When tetragonal Sc$_{3}$Ni$_{2}$Hg (P4/mmm, #123) (same cell size and shape as Sc$_{3}$Ni$_{2}$Zn) is calculated with DFT-LDA, the density of states within about 0.2 eV of the Fermi energy is 0.742 states/eV per atom.